First-principles data

According to r2SCAN, a Ga atom (bonded to 4 O; to 5 O without the defect; 2.02 Å from the defect) at an O vacancy holding one H (charge +1; as H on metal; the missing O was bonded to 1 In, 1 Ga and 2 Zn; nearest metals Ga at 2.0 Å, Zn at 2.2 Å, Zn at 2.4 Å, In at 3.0 Å and Ga at 3.1 Å) in amorphous InGaZnO4 (remark: not checked against measurements; a learned potential made the glass; without the cell's charged background, about 0.2 eV higher per unit of positive charge; with the core hole its sign may differ) has an initial-state ΔBE(Ga 1s) vs. the Ga mean in the defect-free film of 0.19 eV and an initial-state Ga 1s core-level binding energy shift relative to the same atom in the defect-free structure of 0.30 eV.